First-principles data

* AgVF6 [C2/m, No. 12]: r2SCAN (remark: has imaginary modes) phonon ω_min (imaginary modes negative) -32 1/cm, largest phonon frequency in the Brillouin zone 722 1/cm, zone-center wavenumber νLO of the highest longitudinal mode 717 1/cm
* La6SnO12 [P-1, No. 2]: r2SCAN (remark: has imaginary modes) phonon ω_min (imaginary modes negative) -221 1/cm